Computed values

r2SCAN+rVV10 run on Li2TlReBr8 (space group P-1) finished: formation energy per atom = -0.9 eV/atom
r2SCAN+rVV10 run on SrPdPtBi2 (space group #11) finished: Sr-4d N(EF) per eV per Sr atom = 0.33, Pd-4d N(EF) per eV per Pd atom = 0.20, Pt-5d N(EF) per eV per Pt atom = 0.37, Bi-6s N(EF) per eV per Bi atom = 0.041, Bi-6p N(EF) per eV per Bi atom = 0.46
r2SCAN+rVV10 run on CsRbCeBr6 (space group #163) finished: EFG tensor eigenvalue Vzz for Cs = 4.64 ×10²¹ V/m², (Vxx − Vyy)/Vzz at the Cs site = 0.00, magnitude of CQ(Cs) = 0.385 MHz, highest Cs NQR frequency = 0.082 MHz, EFG tensor eigenvalue Vzz for Rb = 1.85 ×10²¹ V/m², (Vxx − Vyy)/Vzz at the Rb site = 0.00
r²SCAN run on Sc3Ni4Ge2Si2 (space group #71) finished: unscreened plasma frequency = 2.70 eV, square root of the mean-square Fermi velocity = 3.14 ×10⁵ m/s, product of electrical resistivity ρ and carrier mean free path λ = 23.3 ×10⁻¹⁶ Ω m², ħω_p,min = 2.09 eV, largest principal value of ωp = 3.40 eV, resistivity scaling figure of merit ρλ for the best axis = 16.5 ×10⁻¹⁶ Ω m²
HSE run on Ba3AgSi2O8 (space group #12) finished: largest absolute integrated magnetization in any Ag atomic sphere = 0.51 μB, largest absolute integrated magnetization in any O atomic sphere = 0.11 μB
r²SCAN run on YbLuRh4 (space group #216) finished: atomic volume = 17 Å³/atom
HSE run on Ba2SrIn2Sb4 (space group C2/m) finished: calculated band gap = 0.0 eV
r²SCAN run on SrLaO2Br (space group #63) finished: number of electrons in occupied 4p states per Br atom = 5.6, VBM-referenced center of mass of the occupied Br 4p partial DOS = -2.22 eV
r2SCAN+rVV10 run on La5CTe4 (space group #79) finished: ρ × λ (worst axis) = 25.0 ×10⁻¹⁶ Ω m²
r2SCAN+rVV10 shifted to the HSE06 gap run on YSBr (space group #59) finished: refractive index along the a axis at 589 nm = 2.20, nb(589 nm) = 2.24, c-axis refractive index at 589 nm = 2.10
r²SCAN run on α-silver metavanadate finished: Pugh ratio (K/G) = 4.25, compressional wave velocity = 3.39 km s⁻¹, shear wave velocity = 1.43 km s⁻¹, mean acoustic wave velocity = 1.62 km s⁻¹, Debye temperature TD = 198 K, minimum phonon thermal conductivity = 0.59 W/(m K)
r2SCAN shifted to the HSE06 gap run on KOH (space group P21/c) finished: principal index of refraction at λ = 589 nm with vibration direction 4° from c = 1.53, nb(589 nm) = 1.55, refractive index at 589 nm nearly normal to the bc plane = 1.56; vs measured: KOH (P21/m): refractive index 1.486 (at 589 nm, least principal value)